Computed values

r2SCAN molecular dynamics run on Si(111) with one chemisorbed hydrogen atom on every atop site, recoil ejection of SiH from the surface, one trajectory following a 10.3 eV kick to the entire SiH group, 50° from the outward normal at a random open azimuth, 3 Si-Si bonds to the surface, Si 1.50 Å beneath the uppermost atom, cell area 1.15 nm², 0 K finished: E_kin,⊥(SiH) at t = 117.46 fs = 0.43 eV, E_kin,⊥(SiH) at t = 156.97 fs = 0.17 eV, E_kin,⊥(SiH) at t = 212.06 fs = 0.08 eV